At the hybrid DFT (HSE06) level, RbInSe2 [C2/m] (remark: doubtful) shows a directional harmonic mean hole mass ⟨1/m_h*⟩⁻¹ of 0.542 m₀.
According to DFT (r2SCAN), rhombohedral Sc4Rb3CsS8 [#160] (remark: doubtful) has a directional harmonic mean hole mass ⟨1/m_h*⟩⁻¹ of 0.592 m₀.